Compound & Functional & Remark & Defect formation energy in the neutral charge state, with the W chemical potential set by bcc W [eV] & ΔE$_f$, neutral charge state, W-rich conditions [eV] & ΔE$_f$, neutral charge state, Se-rich conditions [eV] \\
\hline
an adatom of W on free-standing monolayer WSe2 (2H) under 4% biaxial tension & r²SCAN+rVV10 & the adatom has sunk in, nearly as a split interstitial; the same atoms are lower as another defect; not checked against measurements & 5.39 & 5.39 & 6.88 \\